{"compound": "melt-quenched amorphous Ga14Sb6Te46.4Se33.6", "method": "a learned potential", "specific mass [g/cm^3]": 5.279, "number density [atoms/nm³]": 30.922, "⟨CN⟩": 2.610}
{"compound": "melt-quenched amorphous Si0.61Y0.39O1.381N0.283", "method": "r²SCAN+rVV10", "remark": "a learned potential made the glass", "specific mass [g/cm^3]": 3.73}
{"compound": "melt-quenched amorphous 75.8SiO2-18.6La2O3-5.6B2O3 (mol%)", "method": "r²SCAN+rVV10", "remark": "a learned potential made the glass", "specific mass [g/cm^3]": 3.73}
{"compound": "melt-quenched amorphous 40.8Ta2O5-59.2TiO2 (mol%)", "method": "r²SCAN+rVV10", "remark": "a learned potential made the glass", "gravimetric density [g/cm^3]": 6.353, "tensile modulus [GPa]": 96.728, "average coordination number of the cations": 5.618, "bond length (mean) [Å]": 1.942, "ΔE_form [eV/atom]": -3.117}
{"compound": "amorphous Ge22Se66S7Te5", "method": "r²SCAN+rVV10", "remark": "a learned potential made the glass", "gravimetric density [g/cm^3]": 4.131, "tensile modulus [GPa]": 14.653, "CN_avg": 2.447, "bond length (mean) [Å]": 2.375, "ΔE_form [eV/atom]": -0.122}
{"compound": "melt-quenched amorphous 75.3SiO2-21.6MgO-3.1Al2O3 (mol%)", "method": "r²SCAN+rVV10", "remark": "a learned potential made the glass", "gravimetric density [g/cm^3]": 2.503, "tensile modulus [GPa]": 80.483, "average coordination number of the cations": 4.144, "bond length (mean) [Å]": 1.726, "ΔE_form [eV/atom]": -2.965}
{"compound": "amorphous Mg61Ta32Ni7", "method": "r2SCAN meta-GGA", "remark": "a learned potential made the glass; the alloy has partly unmixed; some cells are partly ordered", "specific mass [g/cm^3]": 6.31}
{"compound": "amorphous Nb53Ba27Si20 oxide", "method": "r²SCAN+rVV10", "remark": "a learned potential made the glass", "specific mass [g/cm^3]": 4.42}
{"compound": "a-Mo64Ni20Si9Co7", "method": "r2SCAN meta-GGA", "remark": "a learned potential made the glass", "gravimetric density [g/cm^3]": 9.364, "CN_avg": 12.56, "bond length (mean) [Å]": 2.739, "ΔE_form [eV/atom]": 0.103}
{"compound": "melt-quenched amorphous In11Sn7Se82", "method": "r²SCAN+rVV10", "remark": "a learned potential made the glass", "specific mass [g/cm^3]": 4.80}
{"compound": "amorphous Ge32Se30S28Te10", "method": "r²SCAN+rVV10", "remark": "a learned potential made the glass", "gravimetric density [g/cm^3]": 3.816, "tensile modulus [GPa]": 17.472, "CN_avg": 2.627, "bond length (mean) [Å]": 2.355, "ΔE_form [eV/atom]": -0.198}
{"compound": "amorphous Ti50Cu29B21", "method": "r2SCAN meta-GGA", "remark": "a learned potential made the glass", "gravimetric density [g/cm^3]": 5.661, "CN_avg": 11.857, "bond length (mean) [Å]": 2.640, "ΔE_form [eV/atom]": -0.172}
{"compound": "melt-quenched amorphous SiO1.687N0.209", "method": "r²SCAN+rVV10", "remark": "a learned potential made the glass; the cells have voids", "specific mass [g/cm^3]": 2.33}
{"compound": "melt-quenched amorphous 64.2Ta2O5-11.9Al2O3-16.5SiO2-7.3Sc2O3 (mol%)", "method": "r²SCAN+rVV10", "remark": "a learned potential made the glass", "gravimetric density [g/cm^3]": 6.522, "tensile modulus [GPa]": 96.952, "average coordination number of the cations": 5.324, "bond length (mean) [Å]": 1.928, "ΔE_form [eV/atom]": -3.082}
{"compound": "amorphous Co73Nb14Fe13", "method": "r2SCAN meta-GGA", "remark": "a learned potential made the glass", "gravimetric density [g/cm^3]": 8.731, "CN_avg": 12.669, "bond length (mean) [Å]": 2.589, "ΔE_form [eV/atom]": 0.080}
{"compound": "a-Zr67Ni26Al7", "method": "r2SCAN meta-GGA", "remark": "a learned potential made the glass", "gravimetric density [g/cm^3]": 6.761, "CN_avg": 12.377, "bond length (mean) [Å]": 3.022, "ΔE_form [eV/atom]": -0.191}
{"compound": "amorphous In89Hf11 oxide", "method": "r²SCAN+rVV10", "remark": "a learned potential made the glass", "gravimetric density [g/cm^3]": 7.094, "tensile modulus [GPa]": 108.316, "average coordination number of the cations": 5.689, "bond length (mean) [Å]": 2.150, "ΔE_form [eV/atom]": -2.017}
{"compound": "melt-quenched amorphous 49.2Ga2O3-12.1In2O3-21ZnO-17.7SiO2 (mol%)", "method": "r²SCAN+rVV10", "remark": "a learned potential made the glass", "specific mass [g/cm^3]": 5.14}
{"compound": "melt-quenched amorphous 63.4SiO2-22B2O3-14.6SrO (mol%)", "method": "r²SCAN+rVV10", "remark": "a learned potential made the glass", "gravimetric density [g/cm^3]": 2.471, "tensile modulus [GPa]": 47.658, "average coordination number of the cations": 4.009, "bond length (mean) [Å]": 1.757, "ΔE_form [eV/atom]": -2.864}
{"compound": "melt-quenched amorphous Si0.78Mg0.22O0.516N0.842", "method": "r²SCAN+rVV10", "remark": "a learned potential made the glass", "gravimetric density [g/cm^3]": 2.902, "tensile modulus [GPa]": 183.432, "average coordination number of the cations": 4.203, "bond length (mean) [Å]": 1.809, "ΔE_form [eV/atom]": -1.760}
{"compound": "melt-quenched amorphous 48.7In2O3-25.2Ga2O3-26.1HfO2 (mol%)", "method": "r²SCAN+rVV10", "remark": "a learned potential made the glass", "gravimetric density [g/cm^3]": 6.943, "tensile modulus [GPa]": 117.517, "average coordination number of the cations": 5.472, "bond length (mean) [Å]": 2.086, "ΔE_form [eV/atom]": -2.176}
{"compound": "amorphous Ti51Ba30Ge11Si8 oxide", "method": "r²SCAN+rVV10", "remark": "a learned potential made the glass", "gravimetric density [g/cm^3]": 4.318, "tensile modulus [GPa]": 72.682, "average coordination number of the cations": 5.910, "bond length (mean) [Å]": 2.257, "ΔE_form [eV/atom]": -3.160}
{"compound": "melt-quenched amorphous 24.2Ta2O5-38.5ZrO2-37.3HfO2 (mol%)", "method": "r²SCAN+rVV10", "remark": "a learned potential made the glass", "gravimetric density [g/cm^3]": 7.530, "tensile modulus [GPa]": 116.862, "average coordination number of the cations": 6.161, "bond length (mean) [Å]": 2.061, "ΔE_form [eV/atom]": -3.410}
{"compound": "melt-quenched amorphous 58ZrO2-42SiO2 (mol%)", "method": "r²SCAN+rVV10", "remark": "a learned potential made the glass", "gravimetric density [g/cm^3]": 4.140, "tensile modulus [GPa]": 104.613, "average coordination number of the cations": 5.355, "bond length (mean) [Å]": 1.975, "ΔE_form [eV/atom]": -3.334}
{"compound": "amorphous As39Ge24Se37", "method": "r²SCAN+rVV10", "remark": "a learned potential made the glass", "specific mass [g/cm^3]": 4.61}
{"compound": "melt-quenched amorphous Fe56B24Si20", "method": "r2SCAN meta-GGA", "remark": "a learned potential made the glass", "specific mass [g/cm^3]": 6.42}
{"compound": "amorphous Fe90Ta10", "method": "r2SCAN meta-GGA", "remark": "a learned potential made the glass", "specific mass [g/cm^3]": 8.98}
{"compound": "amorphous Si62Al38 oxynitride with 6% N", "method": "r²SCAN+rVV10", "remark": "a learned potential made the glass", "gravimetric density [g/cm^3]": 2.469, "tensile modulus [GPa]": 85.484, "average coordination number of the cations": 4.036, "bond length (mean) [Å]": 1.688, "ΔE_form [eV/atom]": -2.869}
{"compound": "melt-quenched amorphous Zr0.45Hf0.34Y0.21O1.676N0.146", "method": "r²SCAN+rVV10", "remark": "a learned potential made the glass", "specific mass [g/cm^3]": 6.84}
{"compound": "melt-quenched amorphous 67.5TiO2-25Nb2O5-7.5HfO2 (mol%)", "method": "r²SCAN+rVV10", "remark": "a learned potential made the glass", "specific mass [g/cm^3]": 4.55}
{"compound": "melt-quenched amorphous Ge26Ag7Se45Te22", "method": "r²SCAN+rVV10", "remark": "a learned potential made the glass", "specific mass [g/cm^3]": 5.03}
{"compound": "melt-quenched amorphous 43.9Bi2O3-44.6ZrO2-11.5BaO (mol%)", "method": "r²SCAN+rVV10", "remark": "a learned potential made the glass", "gravimetric density [g/cm^3]": 7.126, "tensile modulus [GPa]": 55.144, "average coordination number of the cations": 5.496, "bond length (mean) [Å]": 2.272, "ΔE_form [eV/atom]": -2.231}